Calculations on Mn$_3$B (space group Cmcm) (fixed Re$_3$B cell) with PBEsol yield a density of electronic states g(E) within roughly 0.2 eV on either side of the Fermi level of 0.990 states/eV per atom, an electron spin polarization in an energy window around E$_F$ of -3.50 % and a largest on-site spin moment of 3.039 μ_B.
Calculations on HfWTi$_3$C$_5$ (space group R3m) (+1% strain applied along the [0001] axis) with PBE yield a density of electronic states g(E) within roughly 0.2 eV on either side of the Fermi level of 0.222 states/eV per atom.
With LDA (VWN), we obtain for W$_5$Mo$_2$ (space group Fmmm) a density of electronic states g(E) within roughly 0.2 eV on either side of the Fermi level of 0.549 states/eV per atom.
Calculations on CoCuIn$_2$ (space group P$\bar{6}$m2) (at p = 3 GPa) with PBEsol yield a density of electronic states g(E) within roughly 0.2 eV on either side of the Fermi level of 0.682 states/eV per atom, an electron spin polarization in an energy window around E$_F$ of -26.16 % and a largest on-site spin moment of 0.767 μ_B.
With PBEsol, we obtain for Hf$_2$Ti$_2$CN$_3$ (space group R$\bar{3}$m) a density of electronic states g(E) within roughly 0.2 eV on either side of the Fermi level of 0.310 states/eV per atom.
With PW91, we obtain for Mg$_2$Sn$_2$Se$_3$S (space group I4/mmm) (at p = 1 GPa) (remark: doubtful) a density of electronic states g(E) within roughly 0.2 eV on either side of the Fermi level of 0.072 states/eV per atom.
With PBEsol, we obtain for LaRu3Si2 (space group P6/mmm) (+3% uniaxial strain along [0001]) a density of electronic states g(E) within roughly 0.2 eV on either side of the Fermi level of 0.950 states/eV per atom.
Calculations on PbSi4C4Sn (space group P3m1) (+1.6% biaxial strain in the (0001) plane) with LDA yield a density of electronic states g(E) within roughly 0.2 eV on either side of the Fermi level of 0.180 states/eV per atom, a total energy per atom referenced to zero strain of 8.377 meV per atom and an avg. in-plane stress (+ = tension) of 5.659 GPa.